Simulation summary

compound; system; functional; remark; ε(0/-1) − E_VBM of bixbyite In2O3 [eV]
near-interface oxygen interstitial in a-Al2O3/bixbyite-In2O3(001); 2.7 Å into the amorphous Al2O3 from interface 2, bonded to 1 Al + 1 In + 1 O at charge +2, bonded to 2 Al + 2 In at charge -2; HISS; "one site in one model; a metastable level in HSE06; the defect moves or rebonds away from this site; not converged with the cell's size; its depth differs with its charge; the same calculation in HSE06 missed its lab check"; 3.28